Computed values

| crystal | symmetry | case | theory | result |
|---|---|---|---|---|
| Rb2NaBaF6 | Fm-3m | - | PET-MAD-S 1.6 (machine-learned potential) | lowest optical phonon frequency at Γ (imaginary shown as negative) -84.50 cm-1 |
| SnGe | C2/m | at 8 GPa | PET-OMat-S (machine-learned potential) | lowest optical phonon frequency at Γ (imaginary shown as negative) 24.40 cm-1 |
| Ag2HgSnTe4 | I-42m, no. 121 | - | r2SCAN meta-GGA | lowest optical phonon frequency at Γ (imaginary shown as negative) 22.02 cm-1; κl,avg (300 K) 1.131 W m-1 K-1; lattice thermal conductivity κ⊥ (normal to c) at 300 K 1.145 W m-1 K-1; κph ∥ c at 300 K 1.104 W m-1 K-1; average κL at 300 K (isotopically pure) 1.135 W m-1 K-1 |
| Hf2InAlC | P4/mmm, no. 123 | - | DFT (PBEsol) | lowest optical phonon frequency at Γ (imaginary shown as negative) 110.6 cm-1 |
| YSH | P63/mmc, no. 194 | ε_biax = -2% in the (11-20) plane | DFT (PBEsol) | lowest optical phonon frequency at Γ (imaginary shown as negative) 136.8 cm-1 |
| AgBSe2 | I-42d, no. 122 | - | PET-OMAD-S (machine-learned potential) | lowest optical phonon frequency at Γ (imaginary shown as negative) 16.93 cm-1 |
| Ir3Rh | Pm-3m, no. 221 | - | HSE06 hybrid DFT | lowest optical phonon frequency at Γ (imaginary shown as negative) 147.5 cm-1 |
| SrCl4 | P-1, no. 2 | - | r2SCAN meta-GGA | lowest optical phonon frequency at Γ (imaginary shown as negative) 45.22 cm-1; ε∞ (isotropic average) 3.237; polarization-averaged long-wavelength refractive index 1.799 |
| In3GaP3Sb | R3m, no. 160 | at the lattice parameters of In3GaAs3Sb | DFT (PBEsol) | lowest optical phonon frequency at Γ (imaginary shown as negative) 40.19 cm-1 |
| Sc4PdNi2Cu | R-3m, no. 166 | strained +3% in shear between [0001] and [1-100] | PET-OMAD-S (machine-learned potential) | lowest optical phonon frequency at Γ (imaginary shown as negative) 77.54 cm-1 |
| CsKPdCl4 | Pmmm, no. 47 | ε_biax = -1.5% in the (001) plane | DFT (PBEsol) | lowest optical phonon frequency at Γ (imaginary shown as negative) 56.69 cm-1; ε∞ (isotropic average) 2.809; polarization-averaged long-wavelength refractive index 1.676 |
| GaAl2BP4 | Amm2 | - | r2SCAN meta-GGA | lowest optical phonon frequency at Γ (imaginary shown as negative) 90.77 cm-1; κl,avg (300 K) 32.45 W m-1 K-1; average κL at 300 K (isotopically pure) 33.42 W m-1 K-1 |